Calculated properties

| Compound | Space group | System | Functional | Remark | E_surf [J/m²] |
|---|---|---|---|---|---|
| orthorhombic CoWP | Pnma | (010) face, t_film = 3.8 Å | GGA-PBE | - | 2.2 |
| rhombohedral Al2PAs | R3m | (11-20) face, t_film = 11.9 Å | PBE+D3(BJ) | doubtful: it includes the strain energy of another functional's geometry | 1.0 |
| HfWO4 | P21 | (001) surface, 10.4 Å film | GGA-PBE | - | 2.0 |
| monoclinic Nb2Mo3 | C2/m | (100) face, t_film = 13.1 Å | PET-MAD-S 1.6 (machine-learned potential) | - | 2.9 |